compound; symmetry; case; functional; remark; result
InS; C2/m, monoclinic; nanosheet, 1 layer thick; HSE06@PBE; -; electron affinity χ 3.47 eV
ScAlCTe; R3m, rhombohedral; neutral H_i, 28-atom simulation cell, with respect to the elemental phases; PBE; doubtful: it includes the strain energy of another functional's geometry; formation energy -0.20 eV